the reaction cyclo[C(C(C)(CH3))CHCHC(CH3)CHCH]* → cyclo[C(C(C)(CH3))CHCHC(CH2)CHCH]* + H* on Ru(0001) / RPBE//rev-vdW-DF2 / activation energy from the adsorbed reactant: 0.69 eV
SiF4* → SiF3* + F* on Mo(111) / rev-vdW-DF2 (remark: this method missed its lab check; DFT didn't follow the whole path) / activation energy from the adsorbed reactant: 0.09 eV / transition-state energy relative to the gas-phase reactant: -0.23 eV
the reaction CH3CH2CHCH2* → CH3CHCHCH2* + H* on Ir(211) / r²SCAN+rVV10//rev-vdW-DF2 (remark: the same calculation in rev-vdW-DF2 missed its lab check) / activation energy from the adsorbed reactant: 0.05 eV / transition-state energy relative to the gas-phase reactant: -2.39 eV
HCN* dissociation into CN* and H* on the Si-terminated C49-TiSi2(021) surface (a < c < b) / rev-vdW-DF2 (remark: this method missed its lab check) / activation energy from the adsorbed reactant: 1.03 eV / transition-state energy relative to the gas-phase reactant: -0.93 eV
reaction Ni(CH2CHCH2)(Cp)* → Ni(CH2CHCH2)* + (Cp)* on Al/Ni-terminated NiAl(110) / optB88-vdW//rev-vdW-DF2 (remark: the same calculation in rev-vdW-DF2 missed its lab check; the saddle is mainly another motion than the bond's breaking) / activation energy from the adsorbed reactant: 1.29 eV / transition-state energy relative to the gas-phase reactant: 0.60 eV
surface reaction CH3OH_ads → CH2OH_ads + H_ads on Rh(111) with 3.0 × 10¹⁴ cm⁻² of preadsorbed CH2CHCH2, 1.01 nm² cell / r²SCAN+rVV10//rev-vdW-DF2 (remark: the same calculation in rev-vdW-DF2 missed its lab check on clean surfaces' barriers; the slab's lower magnetic state isn't used) / activation energy from the adsorbed reactant: 0.62 eV / Ea,rev (from separately adsorbed products): 0.87 eV
Cl-elimination step SiCl2OCH(CH2N(CH3)2)(CH3)(ad) → SiClOCH(CH2N(CH3)2)(CH3)(ad) + Cl(ad) on the Ni/Si termination of NiSi(111) / rev-vdW-DF2 (remark: this method missed its lab check) / activation energy from the adsorbed reactant: 0.19 eV
reaction Mo(CH3C(CH2)(CH3)N)* → Mo* + CH3C(CH2)(CH3)N* on Si-terminated hexagonal MoSi2(10-11) / optB88-vdW//rev-vdW-DF2 (remark: the same calculation in rev-vdW-DF2 missed its lab check; the saddle has no imaginary mode on a rigid slab; the surface itself rearranges; the barrier may be too low, as DFT didn't follow the whole path; a much lower path may exist) / activation energy from the adsorbed reactant: 1.46 eV
the reaction HCHO* → CH2* + O* on Al/Ir-terminated IrAl(110) / RPBE//rev-vdW-DF2 / activation energy from the adsorbed reactant: 0.53 eV / transition-state energy relative to the gas-phase reactant: -0.06 eV
CCN* → C2* + N* on the Si-terminated NiSi2(111) surface / r²SCAN+rVV10//rev-vdW-DF2 (remark: the same calculation in rev-vdW-DF2 missed its lab check; the surface itself rearranges; a much lower path may exist) / activation energy from the adsorbed reactant: 2.31 eV